Simulation summary

| formula | symmetry | case | method | remark | surface energy per unit area [J m⁻²] |
|---|---|---|---|---|---|
| Cl6Cs2Sn | P-3m1, No. 164 | (10-10)-oriented surface, 18.7 Å film | LDA | doubtful: it includes the strain energy of another functional's geometry | 0.15 |